Simulation summary

formula; space group; system; method; result
Pb4C3Ge; P-4m2; -; DFT-PBEsol; DOS near EF (about ±0.2 eV) 0.181 states/eV per atom
WTi2Se6; C2/m; -; r2SCAN+rVV10; DOS near EF (about ±0.2 eV) 0.504 states/eV per atom
Zr2NC; R-3m; keeping the Zr2NO lattice; DFT (LDA); "DOS near EF (about ±0.2 eV) 0.240 states/eV per atom; Fermi velocity averaged over the Fermi surface 8.466 10⁵ m/s"
NiCuAl2; P4/mmm; -4.5% (110) biaxial strain; DFT-PBE; "DOS near EF (about ±0.2 eV) 0.245 states/eV per atom; Fermi velocity averaged over the Fermi surface 8.732 10⁵ m/s; E(ε) − E(0) 51.42 meV/atom; average in-plane normal stress (+ tensile, − compressive) -15.76 GPa"
W3Se4Te2; P3m1; -; rVV10; DOS near EF (about ±0.2 eV) 0.367 states/eV per atom
MoAl2; P4/mmm; -0.75% biaxial strain in the (001) plane; DFT (LDA); "DOS near EF (about ±0.2 eV) 0.506 states/eV per atom; Fermi velocity averaged over the Fermi surface 4.307 10⁵ m/s"
indium monosulfide; Pm-3m; -; revPBE; "DOS near EF (about ±0.2 eV) 0.246 states/eV per atom; Fermi velocity averaged over the Fermi surface 10.78 10⁵ m/s"
IrCoGe; P63/mmc; at 12 GPa; DFT-PBEsol; DOS near EF (about ±0.2 eV) 0.652 states/eV per atom